DFT results

[PBEsol on HSE06 geometries] diamond cubic Si [Fd-3m, cubic], chlorine substitutional, charge +2, spin 1/2, about C2v symmetry, nucleus: Si with 4 Si at 2.35 to 2.37 Å, 3.54 Å from the atom with the most spin, mean of 4 alike (remark: another electronic state than HSE06's; the isotropic part lacks core polarization): Fermi-contact hyperfine coupling a for silicon-29 = -1.45 MHz, ²⁹Si anisotropic HFCC A_aniso (A∥ = A_iso + 2A_aniso) = -0.75 MHz